{"formula": "ZrPd2Zn3", "sg": "P6/mmm", "xc": "r²SCAN", "magnitude of the Zn quadrupole coupling constant [MHz]": 15.7, "highest zero-field quadrupole resonance frequency of the Zn nuclei [MHz]": 4.23}
{"formula": "VAg2CsSe4", "sg": "Ama2", "xc": "r²SCAN+rVV10", "magnitude of the V quadrupole coupling constant [MHz]": 1.63, "highest zero-field quadrupole resonance frequency of the V nuclei [MHz]": 0.315}
{"formula": "WLuBa2O6", "sg": "R-3m", "xc": "r²SCAN+U", "magnitude of the O quadrupole coupling constant [MHz]": 1.12, "highest zero-field quadrupole resonance frequency of the O nuclei [MHz]": 0.305}
{"formula": "CaTa2O6 (calcium metatantalate)", "sg": "C2/m", "xc": "r²SCAN", "magnitude of the Ta quadrupole coupling constant [MHz]": 1170, "highest zero-field quadrupole resonance frequency of the Ta nuclei [MHz]": 250}
{"formula": "CaMgS2", "sg": "R-3m", "xc": "r²SCAN", "magnitude of the Mg quadrupole coupling constant [MHz]": 0.833, "highest zero-field quadrupole resonance frequency of the Mg nuclei [MHz]": 0.250, "EFG tensor eigenvalue V_zz for S [×10²¹ V/m²]": -0.60, "quadrupole asymmetry parameter for sulfur": 0.00, "magnitude of the S quadrupole coupling constant [MHz]": 1.00, "highest zero-field quadrupole resonance frequency of the S nuclei [MHz]": 0.501}
{"formula": "SrLiK2Cl5", "sg": "Cmc21", "xc": "r²SCAN+rVV10", "magnitude of the Sr quadrupole coupling constant [MHz]": 13.2, "highest zero-field quadrupole resonance frequency of the Sr nuclei [MHz]": 2.10}
{"formula": "LaPd4In2Ga", "sg": "R-3m", "xc": "r²SCAN", "magnitude of the In quadrupole coupling constant [MHz]": 151, "highest zero-field quadrupole resonance frequency of the In nuclei [MHz]": 25.2, "EFG tensor eigenvalue V_zz for Ga [×10²¹ V/m²]": 0.05, "quadrupole asymmetry parameter for gallium": 0.00, "magnitude of the Ga quadrupole coupling constant [MHz]": 0.226, "highest zero-field quadrupole resonance frequency of the Ga nuclei [MHz]": 0.113}
{"formula": "NpLiRbBr5", "sg": "C2/c", "xc": "r²SCAN+U", "magnitude of the Li quadrupole coupling constant [MHz]": 0.025, "highest zero-field quadrupole resonance frequency of the Li nuclei [MHz]": 0.013}